Calculated properties

crystal & functional & shortest N–Cu bond length between adsorbate and surface [Å] & d_C–N of the adsorbed species [Å] \\
\hline
N(CH$_3$)$_3$ adsorbate on Cu(111) & rev-vdW-DF2 & 2.24 & 1.48 \\